DFT results

gaseous SiH2(OiPr), name: dihydrido(isopropoxo)silicon / ωB97X-D3(BJ) / max. Hirshfeld spin on one terminal H atom at the central Si: 0.07 / Hirshfeld spin on the isopropoxo ligand: 0.12